Calculated properties

| compound | space group | case | functional | remark | formation energy [eV] |
|---|---|---|---|---|---|
| BiInPt₅ | P4/mmm, no. 123 | neutral vacant Pt site (10-fold site), vs. pure elements, 28 atoms/cell | GGA-PBEsol | - | 0.76 |
| Ag₃Au₁₃ | Amm2, no. 38 | neutral vacant Au site (site 1 of 7), gold-rich, 32 atoms/cell | GGA-PBEsol | - | 0.74 |
| V5Ga2C3 | R-3m | neutral V vacancy (site 3 of 3), 40-atom cell, from the pure elements | MACE-MPA-0 (machine-learned potential) | - | 3.37 |
| Ir₂CaSrSi₂ | P4mm, no. 99 | neutral Ca-on-Sr antisite defect, vs. pure elements, 24 atoms/cell | SevenNet-0 (machine-learned potential) | - | -0.22 |
| Sr5Si2As | I4/mcm | neutral Si vacancy, 32-atom cell, from the pure elements | PET-MAD-S 1.6 (machine-learned potential) | - | 2.08 |
| V2CrGaO6 | R3 | neutral V-on-Cr antisite, 40-atom cell, from the pure elements | r2SCAN meta-GGA | doubtful | -0.48 |
| NbTlBa₂O₆ | R3̄, no. 148 | neutral vacant Ba site, vs. pure elements, 40 atoms/cell | MS0 | doubtful: it includes the strain energy of another functional's geometry | 9.33 |
| InV₄Nb | F4̄3m, no. 216 | neutral Nb-on-In antisite defect, vs. pure elements, 24 atoms/cell | MACE-MPA-0 (machine-learned potential) | - | -0.85 |
| Al₃VZr₂ | R3̄m, no. 166 | neutral vanadium-on-Al antisite defect, vs. pure elements, 24 atoms/cell | HSE06 hybrid DFT | doubtful: it includes the strain energy of another functional's geometry | 0.91 |
| Sn₄PbTe₅ | C2/m, no. 12 | neutral Pb interstitial, vs. pure elements, 30 atoms/cell | r2SCAN meta-GGA | - | 1.92 |
| PtSnSe₄ | P3̄m1, no. 164 | neutral Sn-on-Se antisite defect (site 1 of 4), vs. pure elements, 48 atoms/cell | r2SCAN+D3(BJ)-ATM | doubtful: it includes the strain energy of another functional's geometry | 0.53 |
| NbW2ReSe8 | Imm2 | neutral Re-on-Se antisite (site 1 of 4), 24-atom cell, from the pure elements | r2SCAN+rVV10 | - | 5.75 |